DFT results

Q: What does r²SCAN give for Y$_{3}$Pd$_{5}$ (Cmcm)?
A: The C44 is 11.5 GPa, the C55 is 30.2 GPa and the C66 is 27.9 GPa.

Q: What does r²SCAN give for ScMn2GeC (Cmcm)?
A: The C44 is 77.1 GPa, the C55 is 86.3 GPa and the C66 is 51.9 GPa.

Task: estimate the r²SCAN result for Y2Pd2Si3 (Cmcm).
Answer: C44 80.4 GPa, C55 81.6 GPa and C66 71.9 GPa

Q: What does r2SCAN+U give for Ni2GaSbO6 (R3)?
A: The C11 is 345 GPa, the C12 is 152 GPa, the C13 is 132 GPa, the C33 is 308 GPa, the C44 is 93.7 GPa and the C14 is 8.3 GPa.

Task: estimate the r2SCAN+rVV10 result for Ge$_{2}$S$_{5}$ (P-1).
Answer: C44 7.6 GPa, C55 5.6 GPa, C66 7.7 GPa, C14 -0.5 GPa, C15 1.4 GPa and C16 2.0 GPa

Task: estimate the r2SCAN+rVV10 result for CdC$_{12}$N$_{2}$H$_{10}$Br$_{2}$ (P-1).
Answer: C11 25.5 GPa, C12 11.3 GPa, C13 10.3 GPa, C22 54.8 GPa, C23 37.8 GPa and C33 45.9 GPa

Task: estimate the r²SCAN result for Li$_{4}$Ca(BO$_{3}$)$_{2}$ (Pnnm).
Answer: C11 158 GPa, C12 65.1 GPa, C13 61.5 GPa, C22 136 GPa, C23 60.7 GPa and C33 117 GPa

Q: What does r²SCAN give for WMoRuPt (Pmmm)?
A: The C11 is 445 GPa, the C12 is 277 GPa, the C13 is 220 GPa, the C22 is 450 GPa, the C23 is 215 GPa and the C33 is 516 GPa.